Computed values

Ga2Al7 (R-3m, #166); r²SCAN; E_form: 0.04 eV atom⁻¹
Rb2Lu2Ti3O10 (P2_1/c, #14); r²SCAN; E_form: -3.26 eV atom⁻¹
InAlS2 (P63mc); r²SCAN+rVV10; E_form: -0.83 eV atom⁻¹
TiGeSi (Cmcm, #63); r²SCAN; E_form: -0.47 eV atom⁻¹
Hf2CuZnGe2 (Immm); r²SCAN; E_form: -0.53 eV atom⁻¹
Cu3ZnRuIr3Te16 (R-3, #148); r²SCAN+rVV10; E_form: -0.20 eV atom⁻¹
PbHg10Ge4Te20 (I-4, #82); r²SCAN; E_form: -0.14 eV atom⁻¹
MgCO3 (magnesium carbonate) (Pnma, #62); r²SCAN+rVV10; E_form: -2.22 eV atom⁻¹ [measured: MgCO3 (R-3c): formation enthalpy = -2.3069 eV/atom (298 K)]
TbAuZnAs2 (P3m1, #156); r²SCAN; E_form: -0.74 eV atom⁻¹
InSn4Te (R-3m, #166); r²SCAN; E_form: -0.15 eV atom⁻¹
GdSc22AlTe12S24 (Pmm2, #25); r²SCAN+rVV10; E_form: -1.87 eV atom⁻¹
La3InTe2 (Cmcm, #63); r²SCAN+rVV10; E_form: -1.44 eV atom⁻¹
Ce3Si3N (Cmcm, #63); r²SCAN; E_form: -0.87 eV atom⁻¹
CsAuU2V2O12 (Pc, #7); r²SCAN; E_form: -2.66 eV atom⁻¹
Ni2Ir3Pt3 (P4/mmm, #123); r²SCAN; E_form: -0.04 eV atom⁻¹
ScInAl2O6 (P2_1/m, #11); r²SCAN; E_form: -3.06 eV atom⁻¹